Simulation summary

rhombohedral perovskite lanthanum aluminate, Arᵢ
functional: HSE06
distance between Ar and its nearest neighbor Al in the +2 charge state: 2.25 angstrom
distance between Ar and its nearest neighbor O in the 0 charge state: 2.32 angstrom